First-principles data

With r²SCAN+rVV10, we obtain for Cs2OsF6 (space group P-3m1) a calculated density of 5.83 g/cc, an energy relative to competing phases of -28 meV/atom and a cohesive energy (E_coh) of 4.29 eV atom⁻¹.
Calculations on MnFe4Al2Si (space group P4/mmm) with PBEsol yield a calculated density of 6.91 g/cc and a total DOS at the Fermi energy of 0.71 per eV per atom.
With r²SCAN+rVV10, we obtain for LiLuMgTe3 (space group R3m) a calculated density of 5.56 g/cc, an energy relative to competing phases of 33 meV/atom and a cohesive energy (E_coh) of 3.87 eV atom⁻¹.
With r²SCAN+rVV10, we obtain for Th2HfTe6 (space group P-31m) a calculated density of 7.03 g/cc, an energy relative to competing phases of 81 meV/atom and a cohesive energy (E_coh) of 5.02 eV atom⁻¹.
Calculations on BaSrCuO3 (space group Imm2) with r²SCAN yield a calculated density of 5.89 g/cc and an energy relative to competing phases of 27 meV/atom.
With r²SCAN, we obtain for NiTi2N2 (space group I4/mmm) a calculated density of 6.07 g/cc, an energy relative to competing phases of 59 meV/atom, a cohesive energy (E_coh) of 6.21 eV atom⁻¹ and a total DOS at the Fermi energy of 0.51 per eV per atom.
With r²SCAN, we obtain for CuMnTeI (space group I212121) a calculated density of 5.22 g/cc, an energy relative to competing phases of 118 meV/atom and a cohesive energy (E_coh) of 3.03 eV atom⁻¹.
Calculations on MnOsO4 (space group P2/c) with r²SCAN+U yield a calculated density of 7.76 g/cc and a total DOS at the Fermi energy of 0.068 per eV per atom.